Calculated properties

Calculations on Sr2SH2 (I4/mmm) with LDA yield a calculated E_gap of 2.48 eV.